{"compound": "La5Pt2N2", "space_group": "Ima2", "method": "r2SCAN+rVV10", "DOS at the Fermi level [per eV per atom]": 0.64}
{"compound": "La2Cu3Zn", "space_group": "Fmmm", "method": "DFT-r2SCAN", "DOS at the Fermi level [per eV per atom]": 0.60}
{"compound": "Ta4VW3", "space_group": "Pmmm", "method": "DFT-r2SCAN", "DOS at the Fermi level [per eV per atom]": 0.76}
{"compound": "Ca2Pd4Ga3Si", "space_group": "P-4m2", "method": "DFT-r2SCAN", "DOS at the Fermi level [per eV per atom]": 0.51}
{"compound": "Ti2CuGa", "space_group": "P4/mmm", "method": "DFT-r2SCAN", "DOS at the Fermi level [per eV per atom]": 0.51}
{"compound": "Mn3Al9Si", "space_group": "P6_3/mmc", "method": "DFT-r2SCAN", "DOS at the Fermi level [per eV per atom]": 0.38}
{"compound": "Pd3AuGa2", "space_group": "Ibam", "method": "DFT-r2SCAN", "DOS at the Fermi level [per eV per atom]": 0.25}
{"compound": "ScZr2Ag", "space_group": "Pmma", "method": "DFT-r2SCAN", "DOS at the Fermi level [per eV per atom]": 0.78}
{"compound": "Ca3NiZn", "space_group": "C2/m", "method": "DFT-r2SCAN", "DOS at the Fermi level [per eV per atom]": 0.65}
{"compound": "Mg2PdAl", "space_group": "P6_3/mmc", "method": "DFT-r2SCAN", "DOS at the Fermi level [per eV per atom]": 0.28}
{"compound": "Y2AsS", "space_group": "R-3m", "method": "DFT-r2SCAN", "DOS at the Fermi level [per eV per atom]": 0.30}
{"compound": "Ni2Cu3Ga", "space_group": "Cmcm", "method": "DFT-r2SCAN", "DOS at the Fermi level [per eV per atom]": 0.41}
{"compound": "Mg3PdAu2", "space_group": "P4/mmm", "method": "DFT-r2SCAN", "DOS at the Fermi level [per eV per atom]": 0.30}
{"compound": "La4SiSb2", "space_group": "I-42d", "method": "r2SCAN+rVV10", "DOS at the Fermi level [per eV per atom]": 0.93}
{"compound": "Lu5Ir4Si10", "space_group": "P4/mbm", "method": "DFT-r2SCAN", "DOS at the Fermi level [per eV per atom]": 0.34}
{"compound": "BiSn3S6", "space_group": "P2_1/m", "method": "r2SCAN+rVV10", "DOS at the Fermi level [per eV per atom]": 0.23}
{"compound": "Ti2ZnN", "space_group": "R-3m", "method": "DFT-r2SCAN", "DOS at the Fermi level [per eV per atom]": 0.61}
{"compound": "TiVMoMn", "space_group": "F-43m", "method": "DFT-r2SCAN", "DOS at the Fermi level [per eV per atom]": 0.94}
{"compound": "Ni5RhZn6", "space_group": "Cmmm", "method": "DFT-r2SCAN", "DOS at the Fermi level [per eV per atom]": 0.39}
{"compound": "Sc3MgIr4", "space_group": "R-3m", "method": "DFT-r2SCAN", "DOS at the Fermi level [per eV per atom]": 0.36}
{"compound": "Co4Ni", "space_group": "I4/m", "method": "DFT-r2SCAN", "DOS at the Fermi level [per eV per atom]": 0.90}
{"compound": "Ba2PdPt3Ge4", "space_group": "P-4m2", "method": "DFT-r2SCAN", "DOS at the Fermi level [per eV per atom]": 0.48}
{"compound": "Ni2Rh4Sn2B", "space_group": "I4/mmm", "method": "DFT-r2SCAN", "DOS at the Fermi level [per eV per atom]": 0.54}
{"compound": "InTi4S8", "space_group": "R-3m", "method": "DFT-r2SCAN", "DOS at the Fermi level [per eV per atom]": 0.32}
{"compound": "Sr2La4Mg2RuO12", "space_group": "I4/mmm", "method": "DFT-r2SCAN", "DOS at the Fermi level [per eV per atom]": 0.063}
{"compound": "Cu2In2Sn", "space_group": "C2/c", "method": "DFT-r2SCAN", "DOS at the Fermi level [per eV per atom]": 0.31}
{"compound": "Ni3Cr2Sb(PO4)6", "space_group": "R3", "method": "r2SCAN+U", "DOS at the Fermi level [per eV per atom]": 0.20}
{"compound": "LaCoNi2", "space_group": "R3m", "method": "DFT-r2SCAN", "DOS at the Fermi level [per eV per atom]": 0.55}
{"compound": "Ba5Bi2P", "space_group": "C2/c", "method": "r2SCAN+rVV10", "DOS at the Fermi level [per eV per atom]": 0.082}
{"compound": "MgNiZn4", "space_group": "Pmma", "method": "DFT-r2SCAN", "DOS at the Fermi level [per eV per atom]": 0.34}
{"compound": "HfZrN", "space_group": "P3m1", "method": "DFT-r2SCAN", "DOS at the Fermi level [per eV per atom]": 0.82}
{"compound": "Ir2CrGa", "space_group": "P4/mmm", "method": "DFT-r2SCAN", "DOS at the Fermi level [per eV per atom]": 0.32}